Sc3In3GaN7 (R3m, no. 160); r2SCAN+D3(BJ)-ATM; average ε∞: 8.759; polarization-averaged long-wavelength refractive index: 2.960